First-principles data

| formula | space group | case | functional | result |
|---|---|---|---|---|
| Y$_2$C$_3$N$_6$ | C2/m, no. 12 | +2% uniaxial deformation along [010] | DFT-r2SCAN | strain-induced change in total energy 1.469 meV/atom; tension-positive uniaxial stress 2.071 GPa |
| Al$_2$Ga$_3$InN$_6$ | C222, no. 21 | -3% (001) biaxial strain, out-of-plane dimension fixed | DFT-PBEsol | strain-induced change in total energy 28.18 meV/atom; average in-plane stress (tensile positive) -13.74 GPa |